Crystal, Case, Theory, Remark, Shortest distance from the molecule's Ta to the surface's Mo [Å], Shortest distance from the molecule's N to the surface's Mo [Å], Shortest distance from the molecule's C to the surface's Mo [Å], Elongation of the molecule's most stretched Ta-N bond on adsorption [%], Net Bader charge of the adsorbed molecule [e]
clean (110) surface of molybdenum, "pentakis(dimethylamido)tantalum adsorbed, 1.12 nm² surface unit cell", r²SCAN+rVV10, the adsorbed molecule has a nearly broken bond, 2.87, 2.19, 2.60, 23, -0.99